HSE06@PBE gives the (11-20) surface of Ga2AlP2As in P3m1 (7.9 Å film) a valence band maximum below the vacuum level of 5.78 eV.

PBE+D3(BJ) gives the neutral Li_i defect in trigonal WMoSe2Te2 in P3m1, no. 156 (24-atom simulation cell, with respect to the elemental phases) an E_form of -0.22 eV.